Calculated properties

Cr4V2O9 (P-3c1), at 600 K
functional: r2SCAN+U
cubic force at classical thermal amplitudes (% of harmonic): 21
four-phonon share of heat-carrying phonon scattering in per cent: 5
off-diagonal contribution to lattice thermal conductivity in percent: 11

calcium bismuth antimonide (Ca8Bi3Sb3) (#5), at 600 K
functional: r2SCAN+rVV10
cubic force at classical thermal amplitudes (% of harmonic): 30
four-phonon share of heat-carrying phonon scattering in per cent: 10
off-diagonal contribution to lattice thermal conductivity in percent: 29

calcium zinc nitride (Ca2ZnN2) (#139), at 600 K
functional: r²SCAN
cubic force at classical thermal amplitudes (% of harmonic): 24
four-phonon share of heat-carrying phonon scattering in per cent: 12
off-diagonal contribution to lattice thermal conductivity in percent: 5

gallium(III) telluride (Ga2Te3) (#109), at 600 K
functional: r2SCAN+rVV10
cubic force at classical thermal amplitudes (% of harmonic): 28
four-phonon share of heat-carrying phonon scattering in per cent: 33
off-diagonal contribution to lattice thermal conductivity in percent: 17

rubidium europium oxide (RbEuO2) (#166), at 600 K
functional: r²SCAN
cubic force at classical thermal amplitudes (% of harmonic): 26
four-phonon share of heat-carrying phonon scattering in per cent: 20
off-diagonal contribution to lattice thermal conductivity in percent: 6

cadmium zinc telluride (CdZnTe2) (#122), at 300 K
functional: r2SCAN+rVV10
cubic force at classical thermal amplitudes (% of harmonic): 23
four-phonon share of heat-carrying phonon scattering in per cent: 22
off-diagonal contribution to lattice thermal conductivity in percent: 2

sodium gold antimonide (Na2AuSb) (#63), at 300 K
functional: r2SCAN+rVV10
cubic force at classical thermal amplitudes (% of harmonic): 27
four-phonon share of heat-carrying phonon scattering in per cent: 21
off-diagonal contribution to lattice thermal conductivity in percent: 13

BaCr2(P2O7)2 (P-1), at 600 K
functional: r2SCAN+U
cubic force at classical thermal amplitudes (% of harmonic): 18
four-phonon share of heat-carrying phonon scattering in per cent: 13
off-diagonal contribution to lattice thermal conductivity in percent: 19